Computed values

[HSEsol] tetragonal Nb5Ge3, at 10 GPa: volume = 15.6 Å³/atom